RPBE gives an ordered alloy with Zr on 1 of 16 Cu sites in Cu (space group Fm-3m) (neutral Cu15Zr cell of symmetry Fmmm, in tension along [110], other stresses relaxed) (remark: not checked against measurements; earlier instabilities weren't tested) an ideal tensile strength σ_ideal at the first Cauchy stress maximum of 3.02 GPa, an engineering tensile strain at peak stress of 6.2 % and a relative change in theoretical tensile strength σ_th vs. the pure host of -31.8 %.

hybrid DFT (HSE06) predicts that an O vacancy with added 2 F near the interface of SiO2 on Si0.75Ge0.25(001) strained to Si (Si₀.₇₅Ge₀.₂₅ side of interface 1, d = 0.3 Å) (remark: one site in one model; shallow levels aren't counted; includes a wider rearrangement of the stack) has a thermodynamically stable charge state for all Fermi levels in the Si₀.₇₅Ge₀.₂₅ gap of 0.00 e.